hexagonal Nb₂Fe₃Co (space group P6₃/mmc) | DFT (r2SCAN) | Fe–Fe nearest-neighbor distance 2.42 angstrom | minimum Fe–Co interatomic distance 2.43 angstrom | minimum Nb–Fe interatomic distance 2.79 angstrom
TaOs3Be8 (space group P3m1) | DFT (r2SCAN) | Be–Be nearest-neighbor distance 2.13 angstrom | minimum Os–Be interatomic distance 2.47 angstrom | minimum Ta–Be interatomic distance 2.58 angstrom
cubic MgZrNiPt (space group F4̄3m) | DFT (r2SCAN) | minimum Mg–Ni interatomic distance 2.76 angstrom | minimum Mg–Pt interatomic distance 2.76 angstrom | minimum Zr–Ni interatomic distance 2.76 angstrom
RbPuSeS (space group R3m) | r²SCAN+rVV10 | minimum Pu–S interatomic distance 2.83 angstrom | minimum Pu–Se interatomic distance 2.93 angstrom | minimum Rb–Se interatomic distance 3.39 angstrom
tetragonal MnPd₅Bi (space group P4/mmm) | DFT (r2SCAN) | minimum Mn–Pd interatomic distance 2.76 angstrom | minimum Pd–Bi interatomic distance 2.76 angstrom | Pd–Pd nearest-neighbor distance 2.76 angstrom
Tl3Er3ZrSe8 (space group R-3m) | r²SCAN+rVV10 | minimum Zr–Se interatomic distance 2.73 angstrom | minimum Er–Se interatomic distance 2.81 angstrom | minimum Tl–Se interatomic distance 3.26 angstrom
tetragonal Ca₂ZnIn₈ (space group P4/mmm) | DFT (r2SCAN) | minimum Zn–In interatomic distance 2.85 angstrom | In–In nearest-neighbor distance 3.06 angstrom | minimum Ca–In interatomic distance 3.26 angstrom
monoclinic Ca₂Pt₂In (space group C2/c) | DFT (r2SCAN) | Pt–Pt nearest-neighbor distance 2.63 angstrom | minimum Pt–In interatomic distance 2.71 angstrom | minimum Ca–Pt interatomic distance 3.03 angstrom
Y2OI3 (space group C2/m) | r²SCAN+rVV10 | minimum Y–O interatomic distance 2.22 angstrom | minimum Y–I interatomic distance 3.05 angstrom
triclinic Pd(NH₃)₂(NO₂)₂ (space group P1̄) | r²SCAN+rVV10 | minimum N–H interatomic distance 1.02 angstrom | minimum O–N interatomic distance 1.23 angstrom | minimum Pd–N interatomic distance 2.01 angstrom
rhombohedral BaLa₂P (space group R3m) | r²SCAN+rVV10 | minimum La–P interatomic distance 2.91 angstrom | Ba–Ba nearest-neighbor distance 4.21 angstrom
monoclinic CaGeTe₂ (space group Pm) | r²SCAN+rVV10 | minimum Ge–Te interatomic distance 2.79 angstrom | minimum Ca–Te interatomic distance 3.11 angstrom